Simulation summary

Calculations on YSb2O4Cl in P4/mmm with DFT-HSE06 (remark: doubtful: it includes the strain energy of another functional's geometry) yield an enthalpy of formation of -2.10 eV atom⁻¹. With MS1, we obtain for Mg4In3Cd in P4/mmm an enthalpy of formation of -0.16 eV atom⁻¹. Calculations on HgSe in P6_3/mmc with DFT (LDA) (remark: doubtful: it relaxed to a cell whose proportions differ from the given one's by over 8%) yield an enthalpy of formation of -0.07 eV atom⁻¹. In the lab, HgSe (F-43m) shows a formation enthalpy of -10.4 kcal/mol (298 K). Calculations on Ru4Co2PtNi in Amm2 with AM05 (remark: doubtful: it includes the strain energy of another functional's geometry) yield an enthalpy of formation of 0.13 eV atom⁻¹. Calculations on Ag2In4BiSbTe4 in C222 with DFT-PBEsol yield an enthalpy of formation of -0.14 eV atom⁻¹. Calculations on AgSc3As2Te2 in P-4m2 with DFT-r2SCAN yield an enthalpy of formation of -0.96 eV atom⁻¹. Calculations on Cs2K2HgSb2 in R-3m with DFT-r2SCAN yield an enthalpy of formation of -0.57 eV atom⁻¹. With PET-OMat-S (machine-learned potential), we obtain for NdCu2GeP in I4mm an enthalpy of formation of -0.60 eV atom⁻¹. With DFT-r2SCAN, we obtain for Y3In3ZrTe8 in R-3m an enthalpy of formation of -1.14 eV atom⁻¹. With DFT-HSE06, we obtain for Ba2Ca2SbBiSe in I4mm an enthalpy of formation of -1.41 eV atom⁻¹. Calculations on NbMo2SiC4 in P3m1 (P3m1 ordered phase, 10% dissimilar pairs) with PET-OMat-S (machine-learned potential) yield an enthalpy of formation of 0.28 eV atom⁻¹. With DFT-r2SCAN, we obtain for Fe2AlSi in P4/mmm an enthalpy of formation of -0.27 eV atom⁻¹. Calculations on Ba2Zn7Ga in P-4m2 with PET-OMat-S (machine-learned potential) yield an enthalpy of formation of -0.22 eV atom⁻¹. Calculations on CoPt2Ni5 in Cmmm with DFT-PBEsol yield an enthalpy of formation of -0.06 eV atom⁻¹. With rVV10, we obtain for AsSb2Te4 in R-3m an enthalpy of formation of -0.02 eV atom⁻¹. Calculations on Hf6NO in P-3 with DFT-PBEsol yield an enthalpy of formation of -1.22 eV atom⁻¹. Calculations on Au2AgSb in P4/mmm with DFT-HSE06 (remark: doubtful: it includes the strain energy of another functional's geometry) yield an enthalpy of formation of 0.03 eV atom⁻¹. With DFT (LDA), we obtain for Hf3Sn in Pm-3m an enthalpy of formation of -0.32 eV atom⁻¹. With DFT-r2SCAN, we obtain for Pb4Hf3RuO12 in P4/mmm an enthalpy of formation of -2.38 eV atom⁻¹. With SevenNet-l3i5+D3(BJ) (machine-learned potential), we obtain for In2Al3P5 in R3m an enthalpy of formation of -0.40 eV atom⁻¹. Calculations on Zr2Ir2Cu in C2/c with DFT-r2SCAN yield an enthalpy of formation of -0.66 eV atom⁻¹. Calculations on La2YMn4Sn4 in Immm with PET-OMat-S (machine-learned potential) (remark: not the ground state) yield an enthalpy of formation of -0.33 eV atom⁻¹. With DFT-r2SCAN, we obtain for La3YLu2O9 in P3m1 an enthalpy of formation of -3.75 eV atom⁻¹. With MS2, we obtain for ordered Cs0.75Na0.25Te in Immm (remark: doubtful: it includes the strain energy of another functional's geometry) an enthalpy of formation of -0.90 eV atom⁻¹. With MACE-MPA-0 (machine-learned potential), we obtain for K2Mg2SbBi in I-4m2 an enthalpy of formation of -0.54 eV atom⁻¹. With DFT-HSE06, we obtain for Zr2IrPt3Si4 in P-4m2 (remark: doubtful: it includes the strain energy of another functional's geometry) an enthalpy of formation of -1.12 eV atom⁻¹. Calculations on Re2GaC in C2/m with DFT (LDA) (remark: doubtful: it includes the strain energy of another functional's geometry) yield an enthalpy of formation of 0.27 eV atom⁻¹. With DFT-HSE06, we obtain for Cs2ZnS2 in Ibam (remark: doubtful: it includes the strain energy of another functional's geometry) an enthalpy of formation of -1.15 eV atom⁻¹. Calculations on Cr8Co in I4/mmm with DFT-r2SCAN yield an enthalpy of formation of 0.31 eV atom⁻¹. With DFT-r2SCAN, we obtain for Cs2BaPb2Te4 in C2/m (remark: doubtful: it includes the strain energy of another functional's geometry) an enthalpy of formation of -1.11 eV atom⁻¹. With DFT-PBEsol, we obtain for Sc3Al2Ga2N7 in R3m an enthalpy of formation of -1.29 eV atom⁻¹. Calculations on Ge4Sn2STe5 in P3m1 with optB88-vdW (remark: doubtful: it includes the strain energy of another functional's geometry) yield an enthalpy of formation of -0.21 eV atom⁻¹.